First-principles data

When a nearest-neighbor V_N–O_N pair in beta-Si3N4 in P6_3/m, hexagonal (charge +1, spin 1/2, on the N site with 3 Si at a mean 1.73 Å and the N site with 3 Si at a mean 1.74 Å, about Cs symmetry, nucleus: N with 3 Si at 1.71 to 1.75 Å, 3.6 Å from the atom with the most spin, mean of 2 alike) is calculated with DD-PBE0 on HSE06 geometries (remark: this charge is never the stable one), the isotropic hyperfine parameter A_iso of ¹⁴N is 7.68 MHz, the nitrogen-14 anisotropic hyperfine parameter (A∥ − a)/2 is 1.22 MHz, the quadrupolar coupling constant C_Q for nitrogen-14 is -2.32 MHz and the Voronoi spin population of the atom is 0.022 electrons.